Formula	Symmetry	Theory	Result
strontium aluminum germanide (Sr2Al3Ge)	R-3m, rhombohedral	PBEsol	density of states N(E) averaged over approximately EF ± 0.2 eV 0.435 states/eV per atom; GH 40.18 GPa; modulus of elasticity (Hill average) 96.19 GPa; stiffness matrix element C11 109.3 GPa; stiffness matrix element C12 26.59 GPa; stiffness matrix element C13 28.51 GPa
Li-Au compound Li3Au	Fm-3m, cubic	r2SCAN+D3(BJ)-ATM	density of states N(E) averaged over approximately EF ± 0.2 eV 0.301 states/eV per atom; average vF 7.830 10⁵ m/s; free-carrier plasma energy averaged over all directions 6.149 eV; orientation-averaged ρλ product 12.34 10⁻¹⁶ Ω m²